When an orthorhombic (Pca2_1) Hf0.5Zr0.5O2(001) ferroelectric capacitor with O-terminated RuO2(100) electrodes at zero bias (8 cation planes thick, ordered alloy, rutile RuO2 strained to fit the film, abrupt single-domain model, polarization counted from cubic fluorite, with 1/2 O added for each outermost cation at its top interface, polarized toward the top interface) is calculated with PBEsol on r²SCAN+rVV10 geometries (remark: not checked against measurements; the reference film became distorted at an interface; includes any change in the interface's reconstruction), the energy change from the stoichiometric interface (relative to O2 at 0 K, uncorrected) is -0.63 eV per O added.
When an O atom (bonded to 1 In, 1 Ga and 1 Zn at 1.84 to 2.16 Å) in amorphous In-Ga-Zn oxide (In:Ga:Zn = 1:3:6) (defect-free, quenched sample 7) is calculated with HSE06 on r²SCAN geometries (remark: such values missed their lab check; a learned potential made the glass), the quadrupole coupling C_Q of ¹⁷O is 5.35 MHz.
When a ferroelectric Pca2_1 ZrO2(001) film sandwiched between Ru(0001) electrodes under short-circuit conditions (t = 8 cation layers, hcp Ru strained to film, monodomain, abrupt interfaces, P = 0 for cubic fluorite) is calculated with RPBE on r²SCAN+rVV10 geometries (remark: the same calculation in r2SCAN+rVV10 missed its lab check; the electrode is strained by up to 5.5%; includes any change in the interface's bonding), the change in the electron barrier on polarization switching (pointing away from the electrode minus toward it) is -0.45 eV.
We ran r²SCAN molecular dynamics on the recoil ejection of Hf from the surface of fluorinated monoclinic HfO2(001), with 7.6 bridging F per nm² (kick 50° from the outward normal at a random open azimuth to the Hf atom, which has 4 Hf-O and 2 Hf-F bonds to the surface and lies 1.13 Å below the highest atom, 1.06 nm² cell at 0 K, one trajectory after a recoil of 36.23 eV, the departing fragment being the kicked atoms with any ligands that hung on them, less any that have broken away) (remark: may be off, as the trajectory didn't conserve energy well) and found that its kinetic energy of the departing fragment along the normal (at 117.59 fs) is 2.74 eV, its kinetic energy of the departing fragment along the normal (at 152.63 fs) is 1.70 eV and its kinetic energy of the departing fragment along the normal (at 193.41 fs) is 1.90 eV.